First-principles data

| crystal | space group | case | theory | m<sub>e</sub>* [mₑ] |
|---|---|---|---|---|
| CdZnSi<sub>2</sub>O<sub>6</sub> | R3 | +3% biaxial strain in the (0001) plane | PBEsol | 0.28 |